Simulation summary

Task: estimate the r2SCAN+rVV10 result for a surface Ir atom (bonded to 9 Ir, and to Co of the adsorbate; 0.1 Å above the adsorbate-free surface's top heavy atom) beside intact adsorbed CoCp2 on clean Ir(111) (θ = 0.98 nm⁻²) (remark: partly dissociated, with a bond stretched by over 18%).
Answer: minimum Ir–Ir bond length 2.68 Å, largest bonded Ir–Ir distance 2.78 Å and length of the Ir-Co bond to the adsorbed species 2.48 Å